- GaAl₃Sb₂As₂ (Amm2), neutral Sbᵢ defect, 32 atoms per supercell, pure elements as reference: WC (remark: doubtful: it includes the strain energy of another functional's geometry) formation energy E_f 3.09 eV
- In₂AlSb₃ (P3m1), neutral Alᵢ defect, 36 atoms per supercell, pure elements as reference: SevenNet-0 (machine-learned potential) formation energy E_f 1.13 eV
- IrCu (P4/mmm), neutral Ir vacancy, 32-atom cell, Cu-rich: PET-OMat-S (machine-learned potential) formation energy E_f 0.83 eV
- BaHCl (P4/nmm), neutral H vacancy, 24-atom cell, from the pure elements: PBEsol formation energy E_f 1.25 eV
- Pb4SnSe2Te3 (Cm), neutral Te vacancy (site 3 of 3), 30-atom cell, from the pure elements: PBEsol formation energy E_f 2.04 eV
- SnMgO₂ (P2₁/m), neutral Snᵢ defect, 32 atoms per supercell, pure elements as reference: r2SCAN formation energy E_f 2.81 eV
- ZrBeSi (P6₃/mmc), neutral Be_Si defect, 24 atoms per supercell, pure elements as reference: LDA formation energy E_f 1.58 eV
- Li₂RhPtGa₄ (R-3m), neutral Va_Li defect, 32 atoms per supercell, pure elements as reference: r²SCAN+rVV10 formation energy E_f 0.57 eV
- CsNC (Amm2), neutral Cᵢ defect, 36 atoms per supercell, pure elements as reference: MACE-MPA-0 (machine-learned potential) formation energy E_f 0.54 eV
- Ni2AuSn (Fm-3m), neutral Au vacancy, 32-atom cell, from the pure elements: PBEsol formation energy E_f 1.15 eV
- Ti₄HgPbC₂ (P-6m2), neutral Va_Ti defect (site 2 of 2), 32 atoms per supercell, pure elements as reference: optB88-vdW (remark: doubtful: it includes the strain energy of another functional's geometry) formation energy E_f 4.55 eV
- VMoN2 (P-6m2), neutral N interstitial, 32-atom cell, from the pure elements: PW91 (remark: doubtful: it includes the strain energy of another functional's geometry) formation energy E_f 3.85 eV
- ReRuB₄ (P-6m2), neutral Cᵢ defect, 24 atoms per supercell, pure elements as reference: PET-OMat-S (machine-learned potential) formation energy E_f 5.29 eV
- Ga₅AlAs₆ (P3m1), neutral Alᵢ defect, 36 atoms per supercell, pure elements as reference: PBE (remark: doubtful: it includes the strain energy of another functional's geometry) formation energy E_f 2.04 eV
- Nb₃Ga₂ (P4/mbm), neutral Va_Ga defect, Ga-rich limit, 30-atom supercell: LDA (remark: doubtful: it includes the strain energy of another functional's geometry) formation energy E_f 3.87 eV
- defect chalcopyrite ZnIn₂Te₄, neutral Va_In defect (site 1 of 2), 35 atoms per supercell, pure elements as reference: PBEsol formation energy E_f 2.83 eV
- GeBiSbTe₄ (R3m), neutral Sbᵢ defect, 28 atoms per supercell, pure elements as reference: rev-vdW-DF2 formation energy E_f 2.37 eV
- InGaAlN₃ (Cm), neutral In_Ga defect (site 1 of 2), 36 atoms per supercell, pure elements as reference: PBE formation energy E_f 1.18 eV
- Ga₂TeS (P-6m2), neutral Ga_S defect, 32-atom supercell, +1.5% in-plane biaxial strain, (0001)-oriented in the ordered crystal's frame, pure-element reservoirs: PET-OMat-S+D3(BJ) (machine-learned potential) formation energy E_f 2.45 eV
- GeSi2N4 (Cc), neutral Li interstitial, 28-atom cell, from the pure elements: PBEsol formation energy E_f 3.43 eV
- PtTe2 (P-3m1), neutral Te-on-Pt antisite, 27-atom cell, Te-rich: r²SCAN+rVV10 (remark: doubtful: it includes the strain energy of another functional's geometry) formation energy E_f 1.02 eV
- 2H-WSe₂, neutral Liᵢ defect, biaxially strained by +1% in the (0001) plane, supercell of 24 atoms, selenium-rich: MACE-MPA-0+D3(BJ) (machine-learned potential) formation energy E_f -1.26 eV
- TaPtS₂Se₂ (P-3m1), neutral Va_S defect, 24 atoms per supercell, pure elements as reference: PBE+D3(BJ) formation energy E_f 2.05 eV
- CdCl₂, neutral Va_Cl defect in a sheet, Cd-rich limit, 36-atom supercell: PBE formation energy E_f 1.53 eV